## hydroxylated w-ZnO(0001) with a bridging OH coverage of 5.6 nm⁻², surface Zn atom (bonded to 4 O, and to O of the adsorbate; 1.2 Å below the adsorbate-free surface's top heavy atom) beside reacted H2O2 (split into HO2 (on Zn) and H (on O)), at a coverage of 0.92/nm²
PBEsol ΔSCF on r2SCAN+rVV10 geometries results
remark: the slab has an unscreened polarization field; the slab's own field lowers the top's lines by roughly 0.2 eV against the substrate's; other products may be lower
core-level Zn 2p3/2 binding-energy shift (relative to the substrate's own line): 0.02 eV